Relaxed structures from a DFT study of the reaction N-H* + InMe3 → N-InMe2* + CH4 (first ligand exchange) on GaN(10-10), with one NH2 on each top Ga and one H on each top N

They can include metastable forms, forms that only their symmetry keeps from distorting, and reference structures, such as a clean host or a free molecule. Many lattices were held, and may come from another functional. Learned potentials proposed many of the starting structures, and made any amorphous part.

A slab (48 Ga, 36 H and 60 N atoms), relaxed in r2SCAN+rVV10 with the first 72 atoms held:
144
Lattice="10.8451 0 0 -4.9375 9.0948 0 0 0 30" pbc="T T F"
H 2.153 0.94 6
H 4.947 2.454 6.001
H 7.739 3.969 6
H -0.313 5.485 6.001
H 2.476 7.002 6
H 5.27 8.517 6.001
H 4.32 0.944 6.148
H 7.113 2.458 6.148
H -0.94 3.975 6.149
H 1.854 5.49 6.149
H 4.644 7.007 6.148
H -3.407 8.523 6.148
N 1.445 0.383 6.471
N 4.237 1.899 6.471
N 7.03 3.414 6.471
N -1.023 4.93 6.472
N 1.769 6.446 6.472
N 4.561 7.962 6.471
H 8.385 1.216 7.479
H 0.332 2.733 7.479
H 3.125 4.248 7.479
H 5.918 5.764 7.479
H -2.136 7.279 7.479
H 0.656 8.796 7.479
Ga 1.394 0.711 8.309
Ga 4.186 2.227 8.309
Ga 6.978 3.742 8.309
Ga -1.074 5.258 8.31
Ga 1.718 6.775 8.31
Ga 4.51 8.29 8.309
N 8.537 0.934 8.448
N 0.484 2.45 8.448
N 3.276 3.966 8.448
N 6.068 5.481 8.448
N -1.985 6.997 8.448
N 0.807 8.513 8.448
Ga 6.809 0.778 9.312
N 3.084 0.95 9.274
Ga -1.244 2.294 9.312
N 5.876 2.466 9.274
Ga 1.548 3.81 9.312
N 8.668 3.982 9.274
Ga 4.341 5.326 9.312
N 0.615 5.498 9.275
Ga -3.712 6.842 9.312
N 3.407 7.013 9.274
Ga -0.92 8.357 9.312
N 6.199 8.529 9.274
N 7.122 0.198 11.128
Ga 2.79 1.514 11.105
N -0.93 1.714 11.127
Ga 5.582 3.03 11.106
N 1.862 3.23 11.127
Ga 8.374 4.546 11.106
N 4.654 4.746 11.127
Ga 0.321 6.062 11.106
N -3.399 6.261 11.127
Ga 3.113 7.577 11.106
N -0.607 7.777 11.128
Ga 5.905 9.093 11.105
Ga 5.421 0.001 12.048
N 1.697 0.198 12.031
Ga 8.213 1.517 12.047
N 4.49 1.714 12.031
Ga 0.16 3.033 12.048
N 7.282 3.229 12.032
Ga 2.952 4.549 12.048
N -0.771 4.745 12.031
Ga 5.744 6.064 12.048
N 2.021 6.261 12.031
Ga -2.309 7.58 12.048
N 4.813 7.777 12.031
Ga 1.395 0.758 13.866
N 8.517 0.957 13.883
Ga 4.184 2.275 13.865
N 0.464 2.471 13.881
Ga 6.979 3.788 13.867
N 3.256 3.988 13.879
Ga -1.073 5.305 13.864
N 6.049 5.503 13.879
Ga 1.716 6.824 13.867
N -2.004 7.019 13.879
Ga 4.51 8.338 13.866
N 0.788 8.536 13.881
Ga 6.819 0.756 14.81
N 3.094 0.956 14.792
Ga -1.234 2.273 14.809
N 5.886 2.469 14.788
Ga 1.557 3.789 14.805
N -2.163 3.987 14.788
Ga 4.348 5.308 14.802
N 0.626 5.503 14.791
Ga 7.14 6.823 14.805
N 3.416 7.021 14.793
Ga -0.914 8.336 14.806
N -4.636 8.538 14.794
Ga 10.834 0.01 16.619
N 7.126 0.195 16.647
Ga 2.78 1.531 16.614
N 9.913 1.712 16.646
Ga 5.561 3.054 16.604
N 1.854 3.228 16.635
Ga -2.476 4.576 16.605
N 4.643 4.751 16.629
Ga 0.312 6.081 16.612
N -3.401 6.272 16.632
Ga 3.115 7.591 16.618
N -0.606 7.782 16.635
N 1.712 0.171 17.499
N 4.505 1.684 17.499
N 7.29 3.215 17.461
N -0.755 4.722 17.499
N 2.038 6.231 17.494
N 4.832 7.745 17.498
Ga 8.225 1.497 17.593
Ga 0.171 3.004 17.603
Ga 2.97 4.503 17.601
Ga 5.767 6.016 17.608
Ga -2.285 7.545 17.604
Ga 0.506 9.064 17.603
H 1.568 0.533 18.446
H 4.322 2.085 18.429
H 7.106 3.556 18.408
H -0.991 5.093 18.43
H 1.815 6.546 18.443
H 4.654 8.076 18.453
N 3.337 3.853 19.331
N -1.937 6.882 19.334
N 8.493 1.006 19.401
N 0.557 2.414 19.362
N 6.019 5.552 19.401
N 0.789 8.409 19.36
H 0.016 1.603 19.648
H -1.017 7.195 19.646
H 1.763 8.4 19.644
H 2.568 3.267 19.656
H 5.543 4.707 19.7
H 6.986 5.52 19.704
H 7.599 0.938 19.88
H 8.993 1.741 19.894
H 3.486 4.574 20.03
H -2.608 7.171 20.041
H 0.407 3.119 20.079
H 0.286 8.91 20.086

A slab (2 C, 48 Ga, 41 H, 1 In and 60 N atoms), relaxed in r2SCAN+rVV10 with the first 72 atoms held:
152
Lattice="10.8451 0 0 -4.9375 9.0948 0 0 0 30" pbc="T T F"
H 2.153 0.94 6
H 4.947 2.454 6.001
H 7.739 3.969 6
H -0.313 5.485 6.001
H 2.476 7.003 6
H 5.271 8.517 6.001
H 4.32 0.944 6.148
H 7.113 2.458 6.148
H -0.94 3.975 6.149
H 1.854 5.49 6.149
H 4.644 7.007 6.148
H -3.407 8.523 6.148
N 1.445 0.383 6.471
N 4.237 1.899 6.471
N 7.03 3.414 6.471
N -1.023 4.93 6.472
N 1.769 6.446 6.472
N 4.561 7.962 6.471
H 8.385 1.216 7.479
H 0.332 2.733 7.479
H 3.125 4.248 7.479
H 5.918 5.764 7.479
H -2.135 7.279 7.479
H 0.656 8.796 7.479
Ga 1.394 0.711 8.309
Ga 4.186 2.227 8.309
Ga 6.979 3.743 8.309
Ga -1.074 5.258 8.309
Ga 1.718 6.775 8.31
Ga 4.51 8.29 8.309
N 8.537 0.934 8.448
N 0.484 2.45 8.448
N 3.276 3.966 8.448
N 6.068 5.481 8.448
N -1.985 6.997 8.448
N 0.807 8.513 8.448
Ga 6.809 0.778 9.312
N 3.084 0.95 9.274
Ga -1.244 2.294 9.312
N 5.876 2.466 9.274
Ga 1.548 3.81 9.312
N 8.668 3.982 9.274
Ga 4.341 5.326 9.312
N 0.615 5.498 9.275
Ga -3.712 6.841 9.312
N 3.407 7.013 9.274
Ga -0.92 8.357 9.312
N 6.199 8.529 9.274
N 7.122 0.198 11.127
Ga 2.79 1.514 11.105
N -0.93 1.714 11.127
Ga 5.582 3.03 11.106
N 1.862 3.23 11.127
Ga 8.374 4.546 11.106
N 4.654 4.745 11.127
Ga 0.321 6.062 11.106
N -3.399 6.261 11.127
Ga 3.113 7.577 11.106
N -0.607 7.777 11.128
Ga 5.905 9.093 11.105
Ga 5.421 0.001 12.048
N 1.697 0.198 12.031
Ga 8.213 1.517 12.047
N 4.489 1.714 12.031
Ga 0.16 3.033 12.048
N 7.282 3.229 12.032
Ga 2.952 4.549 12.048
N -0.771 4.745 12.031
Ga 5.745 6.064 12.048
N 2.021 6.261 12.031
Ga -2.309 7.58 12.048
N 4.813 7.777 12.031
Ga 1.39 0.757 13.868
N 8.52 0.955 13.883
Ga 4.186 2.276 13.866
N 0.464 2.473 13.881
Ga 6.979 3.788 13.865
N 3.254 3.987 13.88
Ga -1.073 5.303 13.866
N 6.048 5.502 13.878
Ga 1.72 6.826 13.869
N -2.001 7.019 13.876
Ga 4.51 8.334 13.872
N 0.789 8.538 13.88
Ga 6.822 0.751 14.81
N 3.092 0.957 14.789
Ga -1.23 2.268 14.811
N 5.89 2.467 14.79
Ga 1.554 3.789 14.806
N 8.68 3.98 14.787
Ga 4.342 5.313 14.795
N 0.628 5.505 14.79
Ga -3.706 6.831 14.792
N 3.413 7.024 14.802
Ga -0.913 8.339 14.8
N -4.636 8.541 14.798
N 7.126 0.197 16.649
Ga 2.773 1.529 16.607
Ga 5.566 3.051 16.604
N 1.851 3.226 16.645
Ga -2.476 4.57 16.6
N 4.642 4.741 16.622
Ga 0.318 6.096 16.605
N -3.389 6.266 16.615
N -0.6 7.794 16.63
Ga 5.866 9.076 16.645
N -0.925 1.715 16.652
Ga 3.153 7.601 16.654
N 1.712 0.165 17.491
N 4.493 1.698 17.488
N 7.294 3.209 17.489
N -0.76 4.743 17.475
Ga 5.752 6.059 17.521
N 2.038 6.235 17.498
Ga 8.233 1.483 17.585
Ga 0.159 3.029 17.6
Ga 2.97 4.508 17.596
Ga -2.275 7.536 17.593
N 4.828 7.76 17.561
Ga 0.5 9.087 17.597
H 4.319 2.093 18.422
H 7.124 3.54 18.441
H -0.996 5.097 18.412
H 1.549 0.451 18.457
H 1.836 6.541 18.453
N 3.344 3.853 19.335
N -1.919 6.871 19.323
N 8.582 0.986 19.403
N 5.946 5.742 19.394
N 0.696 8.537 19.389
N 0.17 2.707 19.459
H -0.993 7.205 19.604
H 9.265 1.676 19.745
H 2.539 3.319 19.658
H 5.469 4.913 19.737
H 6.914 5.702 19.707
H 1.643 8.427 19.733
In 4.738 7.987 19.793
H 0.697 1.947 19.869
H 7.749 1.062 19.982
H 0.339 3.536 20.019
H 3.453 4.595 20.022
H -2.561 7.208 20.034
H 5.141 0.023 20.062
H 1.408 0.019 20.406
H 2.389 6.482 20.482
C -4.423 8.789 20.949
C 3.19 7.012 21.002
H 0.162 0.535 21.554
H 3.715 6.291 21.637
H -4.104 7.998 21.635
H 2.718 7.744 21.665

A slab (2 C, 48 Ga, 41 H, 1 In and 60 N atoms), relaxed in r2SCAN+rVV10 with the first 72 atoms held:
152
Lattice="10.8451 0 0 -4.9375 9.0948 0 0 0 30" pbc="T T F"
H 2.153 0.94 6
H 4.947 2.454 6.001
H 7.739 3.969 6
H -0.313 5.485 6.001
H 2.476 7.003 6
H 5.271 8.517 6.001
H 4.32 0.944 6.148
H 7.113 2.458 6.148
H -0.94 3.975 6.149
H 1.854 5.49 6.149
H 4.644 7.007 6.148
H -3.407 8.523 6.148
N 1.445 0.383 6.471
N 4.237 1.899 6.471
N 7.03 3.414 6.471
N -1.023 4.93 6.472
N 1.769 6.446 6.472
N 4.561 7.962 6.471
H 8.385 1.216 7.479
H 0.332 2.733 7.479
H 3.125 4.248 7.479
H 5.918 5.764 7.479
H -2.135 7.279 7.479
H 0.656 8.796 7.479
Ga 1.394 0.711 8.309
Ga 4.186 2.227 8.309
Ga 6.979 3.743 8.309
Ga -1.074 5.258 8.309
Ga 1.718 6.775 8.31
Ga 4.51 8.29 8.309
N 8.537 0.934 8.448
N 0.484 2.45 8.448
N 3.276 3.966 8.448
N 6.068 5.481 8.448
N -1.985 6.997 8.448
N 0.807 8.513 8.448
Ga 6.809 0.778 9.312
N 3.084 0.95 9.274
Ga -1.244 2.294 9.312
N 5.876 2.466 9.274
Ga 1.548 3.81 9.312
N 8.668 3.982 9.274
Ga 4.341 5.326 9.312
N 0.615 5.498 9.275
Ga -3.712 6.841 9.312
N 3.407 7.013 9.274
Ga -0.92 8.357 9.312
N 6.199 8.529 9.274
N 7.122 0.198 11.127
Ga 2.79 1.514 11.105
N -0.93 1.714 11.127
Ga 5.582 3.03 11.106
N 1.862 3.23 11.127
Ga 8.374 4.546 11.106
N 4.654 4.745 11.127
Ga 0.321 6.062 11.106
N -3.399 6.261 11.127
Ga 3.113 7.577 11.106
N -0.607 7.777 11.128
Ga 5.905 9.093 11.105
Ga 5.421 0.001 12.048
N 1.697 0.198 12.031
Ga 8.213 1.517 12.047
N 4.489 1.714 12.031
Ga 0.16 3.033 12.048
N 7.282 3.229 12.032
Ga 2.952 4.549 12.048
N -0.771 4.745 12.031
Ga 5.745 6.064 12.048
N 2.021 6.261 12.031
Ga -2.309 7.58 12.048
N 4.813 7.777 12.031
Ga 1.39 0.757 13.868
N 8.519 0.955 13.883
Ga 4.186 2.276 13.866
N 0.464 2.472 13.88
Ga 6.98 3.788 13.864
N 3.253 3.986 13.88
Ga -1.073 5.304 13.866
N 6.05 5.503 13.878
Ga 1.72 6.827 13.868
N -2 7.021 13.88
Ga 4.511 8.336 13.871
N 0.788 8.538 13.881
Ga 6.822 0.75 14.812
N 3.092 0.956 14.789
Ga -1.231 2.268 14.811
N 5.891 2.467 14.786
Ga 1.552 3.79 14.806
N 8.681 3.982 14.787
Ga 4.342 5.314 14.794
N 0.628 5.507 14.79
Ga -3.705 6.831 14.795
N 3.413 7.024 14.798
Ga -0.91 8.34 14.806
N -4.636 8.541 14.799
Ga 2.769 1.534 16.604
N -0.928 1.713 16.65
Ga 5.571 3.054 16.599
N 1.842 3.227 16.644
Ga -2.476 4.569 16.601
N 4.643 4.743 16.618
Ga 0.318 6.093 16.606
N -3.389 6.267 16.62
Ga 3.154 7.604 16.647
N -0.595 7.794 16.645
Ga 5.864 9.075 16.647
N 7.121 0.195 16.65
N 1.711 0.168 17.491
N 4.487 1.709 17.473
N 7.296 3.207 17.486
N -0.76 4.743 17.475
Ga 5.75 6.057 17.529
N 2.042 6.234 17.491
Ga 5.434 0.011 17.606
Ga 8.234 1.48 17.59
Ga 0.151 3.023 17.604
Ga 2.972 4.501 17.588
Ga -2.28 7.541 17.59
N 4.826 7.756 17.559
H 4.324 2.097 18.411
H 7.119 3.532 18.439
H -0.997 5.09 18.414
H 1.551 0.461 18.456
H 1.884 6.526 18.456
N 3.329 3.848 19.328
N -1.926 6.884 19.329
N 8.521 0.949 19.4
N 5.937 5.709 19.393
N 0.139 2.708 19.459
N 0.767 8.941 19.461
H 2.529 3.305 19.65
H 5.457 4.873 19.716
H 6.899 5.659 19.717
H -1.034 7.256 19.65
H 7.605 0.874 19.849
H 9.085 1.675 19.849
In 4.686 8.01 19.783
H 0.578 1.894 19.872
H 1.21 8.127 19.869
H 4.897 0.078 20.029
H 0.381 3.513 20.027
H 3.451 4.579 20.022
H -2.604 7.18 20.025
H 1.365 0.005 20.415
H 2.362 6.434 20.413
C 3.131 6.997 20.953
C -4.463 8.762 20.955
H 0.132 0.492 21.587
H 3.636 6.287 21.616
H 2.624 7.734 21.585
H -4.143 7.951 21.617

A slab (2 C, 48 Ga, 41 H, 1 In and 60 N atoms), relaxed in r2SCAN+rVV10 with the first 72 atoms held:
152
Lattice="10.8451 0 0 -4.9375 9.0948 0 0 0 30" pbc="T T F"
H 2.153 0.94 6
H 4.947 2.454 6.001
H 7.739 3.969 6
H -0.313 5.485 6.001
H 2.476 7.003 6
H 5.271 8.517 6.001
H 4.32 0.944 6.148
H 7.113 2.458 6.148
H -0.94 3.975 6.149
H 1.854 5.49 6.149
H 4.644 7.007 6.148
H -3.407 8.523 6.148
N 1.445 0.383 6.471
N 4.237 1.899 6.471
N 7.03 3.414 6.471
N -1.023 4.93 6.472
N 1.769 6.446 6.472
N 4.561 7.962 6.471
H 8.385 1.216 7.479
H 0.332 2.733 7.479
H 3.125 4.248 7.479
H 5.918 5.764 7.479
H -2.135 7.279 7.479
H 0.656 8.796 7.479
Ga 1.394 0.711 8.309
Ga 4.186 2.227 8.309
Ga 6.979 3.743 8.309
Ga -1.074 5.258 8.309
Ga 1.718 6.775 8.31
Ga 4.51 8.29 8.309
N 8.537 0.934 8.448
N 0.484 2.45 8.448
N 3.276 3.966 8.448
N 6.068 5.481 8.448
N -1.985 6.997 8.448
N 0.807 8.513 8.448
Ga 6.809 0.778 9.312
N 3.084 0.95 9.274
Ga -1.244 2.294 9.312
N 5.876 2.466 9.274
Ga 1.548 3.81 9.312
N 8.668 3.982 9.274
Ga 4.341 5.326 9.312
N 0.615 5.498 9.275
Ga -3.712 6.841 9.312
N 3.407 7.013 9.274
Ga -0.92 8.357 9.312
N 6.199 8.529 9.274
N 7.122 0.198 11.127
Ga 2.79 1.514 11.105
N -0.93 1.714 11.127
Ga 5.582 3.03 11.106
N 1.862 3.23 11.127
Ga 8.374 4.546 11.106
N 4.654 4.745 11.127
Ga 0.321 6.062 11.106
N -3.399 6.261 11.127
Ga 3.113 7.577 11.106
N -0.607 7.777 11.128
Ga 5.905 9.093 11.105
Ga 5.421 0.001 12.048
N 1.697 0.198 12.031
Ga 8.213 1.517 12.047
N 4.489 1.714 12.031
Ga 0.16 3.033 12.048
N 7.282 3.229 12.032
Ga 2.952 4.549 12.048
N -0.771 4.745 12.031
Ga 5.745 6.064 12.048
N 2.021 6.261 12.031
Ga -2.309 7.58 12.048
N 4.813 7.777 12.031
Ga 1.4 0.762 13.868
N 8.517 0.956 13.88
Ga 4.189 2.275 13.873
N 0.465 2.472 13.879
Ga 6.973 3.786 13.871
N 3.256 3.986 13.884
Ga -1.074 5.305 13.864
N 6.046 5.501 13.88
Ga 1.719 6.824 13.864
N -2.005 7.019 13.878
Ga 4.511 8.336 13.864
N 0.788 8.538 13.88
Ga 6.815 0.766 14.806
N 3.093 0.963 14.802
Ga 9.609 2.275 14.801
N 5.883 2.477 14.814
Ga 1.557 3.781 14.808
N 8.677 3.986 14.785
Ga 4.353 5.296 14.811
N 0.631 5.499 14.781
Ga 7.138 6.822 14.799
N 3.423 7.014 14.785
Ga -0.917 8.345 14.799
N -4.631 8.538 14.784
Ga -0.008 0.02 16.602
N 7.119 0.208 16.634
Ga 2.829 1.533 16.647
N -0.928 1.722 16.634
Ga 8.356 4.565 16.601
Ga 0.308 6.095 16.591
N 7.425 6.257 16.627
Ga 3.107 7.61 16.599
N -0.619 7.783 16.624
Ga 5.554 3.003 16.668
N 1.854 3.22 16.652
N 4.649 4.729 16.656
N 1.715 0.168 17.489
N 7.31 3.202 17.51
N -0.766 4.744 17.464
N 2.032 6.252 17.47
N 4.831 7.758 17.474
Ga 8.239 1.47 17.605
N 4.495 1.693 17.6
Ga 0.15 3.028 17.591
Ga 2.946 4.541 17.558
Ga 5.743 6.043 17.596
Ga -2.294 7.527 17.588
Ga 0.484 9.078 17.584
H -0.947 5.136 18.398
H 1.845 6.64 18.405
H 4.634 8.167 18.4
H 1.558 0.459 18.454
H 7.161 3.554 18.459
N 8.644 0.722 19.292
N -1.969 6.826 19.313
N 0.829 8.329 19.301
N 3.08 4.01 19.412
N 6.076 5.547 19.388
N 0.387 2.816 19.459
H -2.757 6.225 19.569
H 0.091 7.683 19.576
H 7.866 0.174 19.652
H 2.114 3.759 19.693
H 5.613 4.707 19.714
H 0.425 1.867 19.817
In 4.183 2.082 19.758
H 8.905 1.386 20.012
H -0.362 3.276 19.97
H 3.403 4.772 20.003
H -1.909 7.531 20.042
H 5.87 6.275 20.066
H 0.966 8.968 20.077
H 2.004 0.314 20.358
H 6.868 2.836 20.369
C 2.77 0.868 20.904
C 5.978 2.544 20.928
H 3.337 0.146 21.501
H 6.234 1.66 21.52
H 2.26 1.546 21.596
H 5.744 3.347 21.634

A slab (2 C, 48 Ga, 41 H, 1 In and 60 N atoms), relaxed in r2SCAN+rVV10 with the first 72 atoms held:
152
Lattice="10.8451 0 0 -4.9375 9.0948 0 0 0 30" pbc="T T F"
H 2.153 0.94 6
H 4.947 2.454 6.001
H 7.739 3.969 6
H -0.313 5.485 6.001
H 2.476 7.002 6
H 5.27 8.517 6.001
H 4.32 0.944 6.148
H 7.113 2.458 6.148
H -0.94 3.975 6.149
H 1.854 5.49 6.149
H 4.644 7.007 6.148
H -3.407 8.523 6.148
N 1.445 0.383 6.471
N 4.237 1.899 6.471
N 7.03 3.414 6.471
N -1.023 4.93 6.472
N 1.769 6.446 6.472
N 4.561 7.962 6.471
H 8.385 1.216 7.479
H 0.332 2.733 7.479
H 3.125 4.248 7.479
H 5.918 5.764 7.479
H -2.136 7.279 7.479
H 0.656 8.796 7.479
Ga 1.394 0.711 8.309
Ga 4.186 2.227 8.309
Ga 6.978 3.742 8.309
Ga -1.074 5.258 8.31
Ga 1.718 6.775 8.31
Ga 4.51 8.29 8.309
N 8.537 0.934 8.448
N 0.484 2.45 8.448
N 3.276 3.966 8.448
N 6.068 5.481 8.448
N -1.985 6.997 8.448
N 0.807 8.513 8.448
Ga 6.809 0.778 9.312
N 3.084 0.95 9.274
Ga -1.244 2.294 9.312
N 5.876 2.466 9.274
Ga 1.548 3.81 9.312
N 8.668 3.982 9.274
Ga 4.341 5.326 9.312
N 0.615 5.498 9.275
Ga -3.712 6.842 9.312
N 3.407 7.013 9.274
Ga -0.92 8.357 9.312
N 6.199 8.529 9.274
N 7.122 0.198 11.128
Ga 2.79 1.514 11.105
N -0.93 1.714 11.127
Ga 5.582 3.03 11.106
N 1.862 3.23 11.127
Ga 8.374 4.546 11.106
N 4.654 4.746 11.127
Ga 0.321 6.062 11.106
N -3.399 6.261 11.127
Ga 3.113 7.577 11.106
N -0.607 7.777 11.128
Ga 5.905 9.093 11.105
Ga 5.421 0.001 12.048
N 1.697 0.198 12.031
Ga 8.213 1.517 12.047
N 4.49 1.714 12.031
Ga 0.16 3.033 12.048
N 7.282 3.229 12.032
Ga 2.952 4.549 12.048
N -0.771 4.745 12.031
Ga 5.744 6.064 12.048
N 2.021 6.261 12.031
Ga -2.309 7.58 12.048
N 4.813 7.777 12.031
Ga 1.397 0.761 13.868
N 8.522 0.956 13.879
Ga 4.188 2.274 13.872
N 0.464 2.472 13.882
Ga 6.975 3.787 13.869
N 3.257 3.986 13.883
Ga -1.073 5.302 13.865
N 6.048 5.503 13.88
Ga 1.718 6.823 13.865
N -2.006 7.015 13.876
Ga 4.511 8.335 13.866
N 0.789 8.537 13.878
Ga 6.818 0.768 14.796
N 3.091 0.96 14.797
Ga -1.233 2.273 14.808
N 5.885 2.478 14.804
Ga 1.56 3.781 14.811
N 8.678 3.984 14.789
Ga 4.354 5.297 14.81
N 0.632 5.498 14.785
Ga 7.139 6.822 14.801
N 3.421 7.013 14.79
Ga -0.92 8.343 14.791
N -4.634 8.537 14.791
Ga -0.002 0.02 16.609
N 7.133 0.205 16.623
Ga 2.83 1.539 16.644
N -0.923 1.72 16.648
Ga 8.354 4.566 16.605
N 4.654 4.742 16.65
Ga 0.308 6.082 16.599
N 7.431 6.263 16.63
Ga 3.112 7.602 16.605
N -0.615 7.773 16.614
Ga 5.544 3.011 16.656
N 1.858 3.224 16.652
N 1.721 0.169 17.49
N 7.296 3.205 17.5
N -0.771 4.737 17.474
N 2.037 6.239 17.488
N 4.83 7.763 17.49
Ga 0.484 9.091 17.521
Ga 8.234 1.484 17.598
N 4.498 1.695 17.565
Ga 0.165 3.033 17.6
Ga 2.974 4.509 17.586
Ga 5.75 6.043 17.599
Ga -2.284 7.53 17.591
H -0.942 5.128 18.411
H 1.851 6.562 18.439
H 4.594 8.125 18.423
H 1.572 0.46 18.457
H 7.152 3.541 18.455
N 8.578 0.811 19.337
N -1.929 6.865 19.321
N 3.193 3.948 19.405
N 6.098 5.577 19.391
N 0.641 8.745 19.393
N 0.425 2.85 19.46
H -2.717 6.274 19.601
H 9.456 1.207 19.67
H 2.24 3.75 19.742
H 5.676 4.718 19.725
H 0.145 7.91 19.698
H 1.595 8.689 19.738
In 4.349 1.893 19.797
H 0.763 1.99 19.874
H 7.885 1.11 20.018
H -0.36 3.171 20.016
H 3.579 4.689 19.985
H -1.858 7.586 20.034
H 5.862 6.3 20.066
H 1.996 0.346 20.4
H 6.895 3.028 20.494
C 2.756 0.914 20.946
C 6.008 2.655 21.011
H 3.242 0.212 21.631
H 2.245 1.667 21.552
H 6.316 1.822 21.652
H 5.652 3.456 21.666

A slab (2 C, 48 Ga, 41 H, 1 In and 60 N atoms), relaxed in r2SCAN+rVV10 with the first 72 atoms held:
152
Lattice="10.8451 0 0 -4.9375 9.0948 0 0 0 30" pbc="T T F"
H 2.153 0.94 6
H 4.947 2.454 6.001
H 7.739 3.969 6
H -0.313 5.485 6.001
H 2.476 7.002 6
H 5.27 8.517 6.001
H 4.32 0.944 6.148
H 7.113 2.458 6.148
H -0.94 3.975 6.149
H 1.854 5.49 6.149
H 4.644 7.007 6.148
H -3.407 8.523 6.148
N 1.445 0.383 6.471
N 4.237 1.899 6.471
N 7.03 3.414 6.471
N -1.023 4.93 6.472
N 1.769 6.446 6.472
N 4.561 7.962 6.471
H 8.385 1.216 7.479
H 0.332 2.733 7.479
H 3.125 4.248 7.479
H 5.918 5.764 7.479
H -2.136 7.279 7.479
H 0.656 8.796 7.479
Ga 1.394 0.711 8.309
Ga 4.186 2.227 8.309
Ga 6.978 3.742 8.309
Ga -1.074 5.258 8.31
Ga 1.718 6.775 8.31
Ga 4.51 8.29 8.309
N 8.537 0.934 8.448
N 0.484 2.45 8.448
N 3.276 3.966 8.448
N 6.068 5.481 8.448
N -1.985 6.997 8.448
N 0.807 8.513 8.448
Ga 6.809 0.778 9.312
N 3.084 0.95 9.274
Ga -1.244 2.294 9.312
N 5.876 2.466 9.274
Ga 1.548 3.81 9.312
N 8.668 3.982 9.274
Ga 4.341 5.326 9.312
N 0.615 5.498 9.275
Ga -3.712 6.842 9.312
N 3.407 7.013 9.274
Ga -0.92 8.357 9.312
N 6.199 8.529 9.274
N 7.122 0.198 11.128
Ga 2.79 1.514 11.105
N -0.93 1.714 11.127
Ga 5.582 3.03 11.106
N 1.862 3.23 11.127
Ga 8.374 4.546 11.106
N 4.654 4.746 11.127
Ga 0.321 6.062 11.106
N -3.399 6.261 11.127
Ga 3.113 7.577 11.106
N -0.607 7.777 11.128
Ga 5.905 9.093 11.105
Ga 5.421 0.001 12.048
N 1.697 0.198 12.031
Ga 8.213 1.517 12.047
N 4.49 1.714 12.031
Ga 0.16 3.033 12.048
N 7.282 3.229 12.032
Ga 2.952 4.549 12.048
N -0.771 4.745 12.031
Ga 5.744 6.064 12.048
N 2.021 6.261 12.031
Ga -2.309 7.58 12.048
N 4.813 7.777 12.031
Ga 1.392 0.756 13.865
N 8.513 0.954 13.881
Ga 4.185 2.278 13.866
N 0.462 2.471 13.878
Ga 6.978 3.789 13.864
N 3.255 3.991 13.878
Ga -1.075 5.308 13.865
N 6.049 5.504 13.88
Ga 1.717 6.827 13.867
N -2.004 7.021 13.882
Ga 4.509 8.338 13.867
N 0.786 8.537 13.883
Ga 6.816 0.757 14.814
N 3.092 0.955 14.789
Ga 9.606 2.272 14.804
N 5.886 2.471 14.786
Ga 1.554 3.79 14.798
N -2.163 3.99 14.786
Ga 4.348 5.311 14.807
N 0.625 5.509 14.797
Ga 7.138 6.821 14.811
N 3.414 7.024 14.796
Ga -0.913 8.338 14.807
N 6.209 8.536 14.794
Ga 10.826 0.006 16.618
Ga 2.775 1.539 16.606
N 9.9 1.703 16.631
Ga 5.573 3.067 16.605
N 1.846 3.231 16.626
Ga 8.349 4.566 16.604
N 4.639 4.756 16.628
Ga 0.312 6.089 16.614
N -3.404 6.27 16.641
Ga 3.12 7.601 16.62
N 7.11 0.193 16.652
N -0.608 7.785 16.653
N 1.709 0.181 17.5
N 4.494 1.714 17.477
N 7.295 3.21 17.48
N -0.754 4.711 17.478
N 2.037 6.237 17.501
N 4.835 7.743 17.509
Ga 5.415 0.007 17.606
Ga 8.214 1.499 17.605
Ga 0.168 2.977 17.582
Ga 2.972 4.495 17.594
Ga -2.313 7.557 17.581
Ga 5.759 6.001 17.664
H 1.547 0.54 18.448
H 4.301 2.102 18.411
H 7.086 3.649 18.398
H -0.934 4.96 18.449
H 4.65 8.129 18.444
H 1.888 6.528 18.468
N 8.53 0.842 19.344
N 0.484 2.39 19.346
N 3.27 3.826 19.325
N 6.221 5.32 19.319
N -2.052 7.15 19.446
H -1.464 6.326 19.549
N 0.471 8.764 19.469
H -0.124 1.624 19.625
H 2.502 3.238 19.643
H 7.703 0.357 19.68
H 5.502 4.687 19.665
H -1.435 7.897 19.792
H 1.04 8.028 19.872
H 5.565 0.503 20.028
H 8.72 1.566 20.032
H 3.468 4.51 20.048
H 0.41 3.092 20.076
H 5.311 8.632 20.726
In 7.094 6.51 20.857
H 0.974 0.108 21.325
C 6.147 8.393 21.388
H -2.142 4.395 21.534
C -2.618 5.166 22.15
H 5.772 8.361 22.414
H -1.84 5.694 22.708
H 7.585 4.658 22.873
